[r2SCAN shifted to the HSE06 gap] orthorhombic Ta2Ni3Se8 (tantalum nickel selenide) in No. 55: refractive index for 589 nm light polarised parallel to the a-axis = 3.71, n_b(589 nm) = 3.29, RI at 589 nm (along c) = 4.08
[r2SCAN+rVV10 shifted to the HSE06 gap] tetragonal KCaInCl4 (potassium calcium indium chloride) in No. 107: n(E ⊥ c) at 589 nm = 1.79, RI at 589 nm (along c) = 1.82